compound	symmetry	method	result
MgCdTeSe	R3m	r²SCAN+rVV10	average vibrational frequency of the magnesium atoms 222 cm^-1; average vibrational frequency of the cadmium atoms 102 cm^-1; average vibrational frequency of the tellurium atoms 110 cm^-1; average vibrational frequency of the selenium atoms 130 cm^-1
AgIn2AsS2	I-4m2	r²SCAN+rVV10	average phonon wavenumber 162 cm^-1; Debye temperature from the first moment of the phonon density of states 311 K; widest phononic band gap 31 cm^-1; zero-point energy 30.1 meV atom⁻¹; constant-volume specific heat (Cv, 298 K) 0.294 J/g·K